Computed values

vdW-DF2 predicts that a (0001) slab of Ge in P6_3/mmc (12.0 Å film) (remark: doubtful: it includes the strain energy of another functional's geometry) has a surface energy σ of 0.23 J/m^2. In experiments on Ge (Fd-3m), the surface energy is 1.06 J/m² ({111} implied). PET-MAD-S 1.6 (machine-learned potential) gives a (110) slab of zinc-blende InSb (9.4 Å film) a surface energy σ of 0.46 J/m^2. EAM (force field) gives a (11-20) slab of AgNi in P-6m2 (6.7 Å film) a surface energy σ of 1.20 J/m^2. SevenNet-0 (machine-learned potential) gives the (11-20) surface of hexagonal MnCoGe in P63/mmc (4.1 Å film) a surface energy σ of 1.45 J/m^2. DFT (LDA) predicts that a (110) slab of tetrataenite (FeNi) (7.0 Å film) has a surface energy σ of 3.37 J/m^2. DFT-PBEsol gives a (0001) slab of Ag3Au in P6_3/mmc (7.0 Å film) a surface energy σ of 1.02 J/m^2. DFT-PBEsol gives the (101) surface of CuO in P42/mmc (5.0 Å film) a surface energy σ of 0.64 J/m^2. DFT-PBEsol gives a (110) slab of NiPtGeSi in P4mm (7.1 Å film) a surface energy σ of 0.83 J/m^2. WC predicts that a (11-20) slab of ZnMgO2 in R-3m (9.0 Å film) (remark: doubtful: it includes the strain energy of another functional's geometry) has a surface energy σ of 1.86 J/m^2. DFT-PBEsol gives a (11-20) slab of ZnHgSeTe in P3m1 (8.6 Å film) a surface energy σ of 0.21 J/m^2. DFT-PBEsol predicts that a (001) slab of TiZrO4 in C2/m (13.0 Å film) has a surface energy σ of 0.57 J/m^2. PET-OMat-S (machine-learned potential) gives a (10-10) slab of hexagonal close-packed Ru (14.1 Å film) a surface energy σ of 2.83 J/m^2. MACE-MPA-0 (machine-learned potential) predicts that a (11-20) slab of CuPt-ordered Ga2PAs (6.0 Å film) has a surface energy σ of 0.64 J/m^2. PBE+D3(BJ) gives the (100) surface of GeSiO4 in Pmn21 (4.2 Å film) (remark: doubtful: it includes the strain energy of another functional's geometry) a surface energy σ of 2.41 J/m^2. SevenNet-l3i5 (machine-learned potential) gives a (0001) slab of Ti3Se4 in P6_3/m (8.9 Å film) a surface energy σ of 0.67 J/m^2. PET-MAD-S 1.6 (machine-learned potential) gives the (110) surface of Ge2N2O in Imm2 (11.8 Å film) a surface energy σ of 1.75 J/m^2.